formula	symmetry	system	functional	remark	result
galena (PbS)	-	Te atom occupying a S lattice site	r2SCAN+rVV10 with HSE06 band edges	this method missed its lab check	only stable charge state q 0.00 e
the reaction CHF2* → CF2* + H* on Rh(100)	-	-	rev-vdW-DF2	this method missed its lab check	forward barrier Ea,fwd, referenced to the adsorbed reactant 0.21 eV
a shorted capacitor of polar (Pca21) Hf0.5Zr0.5O2 (001) between Ti-ended TiN(111) electrodes	-	8 cation planes thick, ordered alloy, rock-salt TiN strained to fit the film, abrupt single-domain model, polarization counted from cubic fluorite, with Nb in place of the metal of the electrode's first plane at its top interface, polarized toward the top interface, at the interface that the polarization points toward	r2SCAN+rVV10	not checked against measurements	distance between the film's outermost cation plane and the first electrode plane 2.60 Å; buckling of the interfacial electrode plane 0.28 Å; Q_Bader/A of the electrode's nearer half 1.58 e/nm²; Bader atomic charge averaged over the film's outermost O atoms -1.32 e; greatest out-of-plane protrusion of the film's O atoms past its interfacial cation layer 0.92 Å
oxygen vacancy (V_O) in amorphous indium tantalum oxide with In:Ta = 5:1	-	mean over sites	DFT-r2SCAN	a learned potential made the glass; probably too shallow; leaves out levels buried in the valence band, so may be too shallow; some of its traps are shallow in r2SCAN, and may ionise in a larger cell	occupied defect-state KS energy minus CBM energy, charge 0 -0.74 eV
a Si dangling bond (backed by two Si and one O) with added S near the interface of HfO2/SiO2 on Si(001)	-	0.5 Å into the Si from interface 4, the lower (001) face of Si against SiO2	TASK	one site in one model; a lower structure may be missing; the passivant also bonds to other atoms; its rebonding leaves an atom further out short of a bond; the same calculation in HSE06 missed its lab check	ε(+1/0) − E_VBM, Si 0.09 eV
HfO2(-111) (monoclinic, fluorinated, F coverage 18.3 nm⁻²)	-	C atom (bonded to 3 H and N; C-N 1.45 Å; one of 2 alike) of intact adsorbed Hf(NEtMe)4, coverage 0.76 per nm²	HSE06 ΔSCF on r2SCAN+rVV10 geometries	its lab check passed, but had no case like this; the surface is metastable, as it has a lower form; a bond of the surface opens	C 1s core-level binding energy (CLBE, from the surface's pre-adsorption vacuum level, aligned to one measured peak) 292.00 eV
gas-phase ion-pair formation e⁻ + Y(OH)(OEt)2 → Y(OH)(OEt)⁺ + OEt⁻ + e⁻	-	-	PBE0-D3(BJ)//ωB97X-D3(BJ)	not checked against measurements	thermochemical threshold at 0 K 8.53 eV
substitutional carbon on the silicon site in the vicinity of the polar-face 4H-SiC/SiO2 interface	-	1.3 Å into the amorphous SiO2 from interface 2, the C face, (000-1), of 4H-SiC against SiO2, at a site bonded to 4 O	HISS	one site in one model; the same calculation in HSE06 missed its lab check	position of the +2/0 charge transition level relative to the valence-band maximum of 4H-SiC 0.23 eV
monoclinic ZrO2	P21/c	Sr-Ta pair (Sr_{Zr}–Ta_{Zr}), charge 0, spin 1/2, about C1 symmetry, nucleus: Ta with 7 O at 1.86 to 2.26 Å, part of the defect, 3.92 Å from the atom with the most spin	PBEsol on HSE06 geometries	transition-metal guests' couplings missed their lab check; this charge is never the stable one; the PAW potential made test molecules' isotropic parts too large; the isotropic part lacks core polarization	isotropic hyperfine interaction parameter for tantalum-181 -0.73 MHz
fluorine outdiffusion at the tungsten (100) surface	-	1.2 F atoms/nm², from its most stable site up to 2.15 Å deep to that on the surface	r2SCAN+rVV10 on rescaled rev-vdW-DF2 geometries	not checked against measurements	overall energy barrier without zero-point correction 0.36 eV
interstitial F in a-InGaZnO4 at a reduced density of 4.75 g/cm³	-	at a site where it rests at charge -1 as a fluoride ion, with F bonded to In at 2.14 Å, In at 2.22 Å, Fermi level at the conduction band minimum, against ½F2	DFT-HSE06	a learned potential made the glass; not checked against measurements; one site in one model	E_form, charge state -1 -3.33 eV
interstitial F in amorphous Ga-Zn oxide (Ga:Zn = 2:1)	-	mean over 6 sites with 1 Ga + 1 Zn around the defect's anion	DFT-HSE06	a learned potential made the glass; not checked against measurements; a lower hop is often missed; one hop doesn't show how mobile it is	lowest F hopping barrier, q = -1 0.70 eV
CoFe	Pm-3m	in shear on (110) along [001], other stresses relaxed	DFT-PBEsol	-	interatomic distance of the most elongated Co-Fe neighbor pair at 17.5% applied shear strain 2.685 Å
amorphous GaZnO_x (Ga/Zn = 1/5)	-	O atom (neighbours Ga at 1.80 Å (which has 4 O), Zn at 1.89 Å (4 O), Zn at 1.98 Å (4 O)), defect-free, quenched sample 3, 1 eV broadening, energy scale calibrated to ZnO's measured peak	LAK with a full core hole on r2SCAN geometries	not checked against measurements; a learned potential made the glass	O K-edge XAS peak cross-section (1st of 2 peaks) 1.15 Mb; σ_abs at O K-edge peak 2 of 2 0.42 Mb
inward hopping of Cl at the Si termination of tetragonal MoSi2(112)	-	1.2 Cl atoms/nm², from its most stable site up to 2.15 Å deep to that 2.15 to 4.3 Å deep	RPBE on rescaled rev-vdW-DF2 geometries	not checked against measurements; a host atom moved far off its site; metastable, as a structure with a displaced host atom lies over 1 eV lower; the saddle leads to a state with a displaced host atom; not the effective barrier, as the route passes a lower minimum that would trap the atom	saddle-point energy relative to the initial site, ZPE not included 1.06 eV
zincblende CdS	F-43m	Pt interstitial	r2SCAN with HSE06 band edges	a lower state may be missing; such peaks were too low in GaN	emission peak energy for radiative electron capture in charge state +1 0.86 eV